Formula; Case; Functional; Result
transition state for the gas-phase protolysis reaction MoOCl2I2 + HI → MoOClI3 + HCl; on the S = 0 spin surface; ωB97X-D3(BJ); "H-Cl distance (forming bond) 1.87 Å; H-Cl Mayer bond order (forming bond) 0.20"
transition state for the gas-phase protolysis reaction Ti(CH3O)Cl3 + CH3OH → Ti(CH3O)2Cl2 + HCl; on the S = 0 spin surface; ωB97X-D3(BJ); "H-Cl distance (forming bond) 1.47 Å; H-Cl Mayer bond order (forming bond) 0.61"
transition state for the gas-phase protolysis reaction BCl2NH2 + NH3 → BCl(NH2)2 + HCl; on the S = 0 spin surface; ωB97X-D3(BJ); "H-Cl distance (forming bond) 1.82 Å; H-Cl Mayer bond order (forming bond) 0.34"
the reactant complex of the gas-phase protolysis InCl2I + HI → InClI2 + HCl; singlet; ωB97X-D3(BJ); "H-Cl distance (bond that the reaction forms) 3.10 Å; H-Cl Mayer bond order (bond that the reaction forms) 0.00"
the transition state of the gas-phase protolysis VCl4 + HI → VCl3I + HCl; doublet path; ωB97X-D3(BJ); "H-Cl distance (forming bond) 1.49 Å; H-Cl Mayer bond order (forming bond) 0.53"